First-principles data

We ran HSE on Li2AgLuCl6 (C2) and found that its theoretical energy band gap is 5.3 eV. When Ba5AuGa5 (P-6m2, no. 187) is calculated with r²SCAN, the theoretical energy band gap is 0.0 eV. When Rb2PtS2 (Immm, no. 71) (start: r²SCAN) is calculated with GW (G₀W₀@r2SCAN), the theoretical energy band gap is 2.8 eV. We ran r²SCAN on K2Cu3RhO6 (R-3m) and found that its theoretical energy band gap is 0.0 eV.